{"formula": "HfZrOs₂", "sg": "Fm3̄m, No. 225", "xc": "r2SCAN+rVV10", "E_f [eV atom⁻¹]": -0.69}
{"formula": "Y₂Cu₂Zn", "sg": "Immm, No. 71", "xc": "PBEsol", "total magnetic moment per atom [μ_B/atom]": 0.00}
{"formula": "Mg3InGaO6", "sg": "R3m", "xc": "HSEsol", "cell volume per atom [A^3/atom]": 11.5}
{"formula": "InGaTe₃(110) surface", "sg": "Cc, No. 9", "xc": "r2SCAN+rVV10", "remark": "may be polar", "surface energy per unit area [J m-2]": 0.51}
{"formula": "rubidium metatitanate (Rb₂TiO₃)", "sg": "Cmce, No. 64", "xc": "DD-r2SCANH with spin-orbit coupling", "calculated band gap [eV]": 7.51}
{"formula": "AlI₃Cl₆", "sg": "C2/c, No. 15", "xc": "HSE06", "calculated band gap [eV]": 2.56}
{"formula": "Ti₄C₂ON", "sg": "R3̄m, No. 166", "xc": "r2SCAN", "volumetric mass density [g/cc]": 5.15, "energy relative to competing phases [meV per atom]": 22, "cohesive energy [eV atom⁻¹]": 6.92, "N(EF) [per eV per atom]": 0.42}
{"formula": "PtGeSe", "sg": "Pca21", "xc": "r2SCAN", "shear modulus μ [GPa]": 77, "elastic modulus [GPa]": 194}